Simulation summary

Calculations on Cu1 Ga2 Sc2 (100) (space group P4/mbm) (t$_{film}$ = 12.9 Å) with HSE12s yield a calculated band gap of 0.00 eV.